Computed values

compound, space group, system, method, result
MnFeCo2Si6, Immm, -, r²SCAN, volumetric mass density 5.63 g cm⁻³; ΔE vs. competing phases 70 meV atom⁻¹; cohesive energy 4.84 eV per atom; DOS at the Fermi level 0.32 per eV per atom
K7AgSi4O12, Pm, -, r²SCAN, volumetric mass density 2.93 g cm⁻³; ΔE vs. competing phases 35 meV atom⁻¹; cohesive energy 4.96 eV per atom
Mg2RuH6, Fm-3m, -, r²SCAN+rVV10, volumetric mass density 3.62 g cm⁻³; ΔE vs. competing phases -103 meV atom⁻¹; cohesive energy 3.11 eV per atom
Ta9Sn2C6, Cm, no spin, r²SCAN, volumetric mass density 13.11 g cm⁻³; cohesive energy 7.77 eV per atom; DOS at the Fermi level 0.38 per eV per atom